r2SCAN+rVV10 run on Zr2Si (dizirconium silicide) (I4/mmm), (100)-oriented surface, 7.7 Å film finished: density of states within about 0.2 eV of the Fermi level = 1.123 states/eV per atom
DFT (r2SCAN) run on CaIrGa3 (I4mm), (100)-oriented surface, 6.3 Å film finished: density of states within about 0.2 eV of the Fermi level = 0.489 states/eV per atom